Simulation summary

## Rh3Cu7 in Cm
hybrid DFT (HSE06) results
density of states within about 0.2 eV of the Fermi level: 0.404 states/eV per atom

## RuPt in #166
WC results
density of states within about 0.2 eV of the Fermi level: 1.417 states/eV per atom
mean Fermi velocity: 4.335 10⁵ m/s

## PtS in #225
hybrid DFT (HSE06) results
density of states within about 0.2 eV of the Fermi level: 0.374 states/eV per atom
mean Fermi velocity: 13.61 10⁵ m/s

## Au5HfY4 in #123
hybrid DFT (HSE06) results
remark: doubtful
density of states within about 0.2 eV of the Fermi level: 0.496 states/eV per atom

## Sc4BSb2 in #139, (100)-plane biaxial strain: -2%
DFT (r2SCAN) results
density of states within about 0.2 eV of the Fermi level: 0.629 states/eV per atom
energy relative to the unstrained cell: 11.65 meV/atom
mean in-plane stress, positive in tension: -4.413 GPa

## IrCuAl2 in Cmme, -2.4% uniaxial strain along [010], other dimensions held
r²SCAN+D3(BJ) results
density of states within about 0.2 eV of the Fermi level: 0.077 states/eV per atom
energy relative to the unstrained cell: 9.201 meV/atom
uniaxial stress, positive in tension: -9.627 GPa

## SnPt6Nb in #123
r²SCAN+rVV10 results
density of states within about 0.2 eV of the Fermi level: 0.600 states/eV per atom

## PtCs4O4 in #12, (001)-plane biaxial strain: +3%
OFR2 results
density of states within about 0.2 eV of the Fermi level: 1.411 states/eV per atom

## La2Cr2CSi2 in I4/mmm, at 2 GPa
DFT (r2SCAN) results
density of states within about 0.2 eV of the Fermi level: 0.693 states/eV per atom

## MoCl3 in #221
DFT (LDA) results
remark: doubtful: a missing or small moment may come from starting with too little spin, or none
density of states within about 0.2 eV of the Fermi level: 1.199 states/eV per atom
mean Fermi velocity: 4.047 10⁵ m/s

## Ni7Ta2 in #12
DFT (r2SCAN) results
density of states within about 0.2 eV of the Fermi level: 0.665 states/eV per atom

## Ru7Ag in Fmm2
DFT-PBEsol results
density of states within about 0.2 eV of the Fermi level: 1.066 states/eV per atom

## Ni3Pd2PtCo4 in #99
hybrid DFT (HSE06) results
remark: doubtful: the run may have ended in a false, metastable or unconverged electronic or spin state
density of states within about 0.2 eV of the Fermi level: 0.466 states/eV per atom
spin polarisation near the Fermi level: -51.73 %
largest spin moment on one atom: 2.245 μB

## Ir2NiCuAl6 in Amm2, at 5 GPa
BEEF-vdW results
density of states within about 0.2 eV of the Fermi level: 0.326 states/eV per atom

## Ni6AgAu in P4/mmm, no spin
DFT-PBEsol results
density of states within about 0.2 eV of the Fermi level: 2.432 states/eV per atom
energy relative to the ferromagnetic start: 33.11 meV per Ni atom

## InNiCuMg in #216
DFT (r2SCAN) results
density of states within about 0.2 eV of the Fermi level: 0.361 states/eV per atom
mean Fermi velocity: 9.027 10⁵ m/s
shear modulus (Hill average): 45.78 GPa
Young's modulus (Hill average): 120.3 GPa
elastic constant C11: 134.1 GPa
elastic constant C12: 94.74 GPa